Calculations on a vacancy of Si in HfSiO4 (I41/amd) (charge -3, spin 1/2, about Cs symmetry, nucleus: Hf with 8 O at 2.05 to 2.26 Å, 2.05 Å from the atom with the most spin) with DD-PBE0 on HSE06 geometries (remark: this charge is never the stable one) yield an integrated spin magnetization in the atom's Voronoi volume of -0.004 electrons.